compound	symmetry	system	functional	linear-elastic shear modulus [GPa]
TiN	Fm-3m	shear plane (110), shear direction [001], remaining stresses zero	r2SCAN	184